{"formula": "monoclinic HfO2", "sg": "P2_1/c, monoclinic", "case": "N in an interstitial position, total magnetic moment 0 μB for q = +3 and 1 μB for q = +2", "xc": "HSE06", "remark": "such values missed their lab check", "Franck–Condon energy EFC in final charge state +3, from the ground-state geometry of initial charge state +2 [eV]": 1.27, "S (q = +3, from the q = +2 geometry)": 31, "ħω_eff, charge state q = +3, along the +3/+2 configuration coordinate [meV]": 36, "Franck–Condon energy EFC in final charge state +2, from the ground-state geometry of initial charge state +3 [eV]": 1.40, "S (q = +2, from the q = +3 geometry)": 35, "ħω_eff, charge state q = +2, along the +3/+2 configuration coordinate [meV]": 35}